First-principles data

crystal	system	theory	remark	monolayer thickness (top atom of the uncoated surface to top atom of the molecules, excluding H) [angstrom]
adsorbate-free Ir(111) surface	ordered monolayer of the alcohol C18H38O (R-OH → RO* + ½ H2, R = octadecyl), 3.93 molecules per nm², 1 per cell	rev-vdW-DF2	this kind of calculation missed its lab check	17.2
bare RuAl(110) surface	ordered monolayer of the carboxylic acid C12H24O2 (R-COOH → RCOO* + ½ H2, R = undecyl), 5.32 molecules per nm², 2 per cell	rev-vdW-DF2	this kind of calculation missed its lab check; r2SCAN+rVV10's magnetism here may be an artefact	15.4